Cd3ZnSTe3 (R3m), biaxially strained by -1.5% in the (11-20) plane
functional: HSE06
volume: 30.6 Å³/atom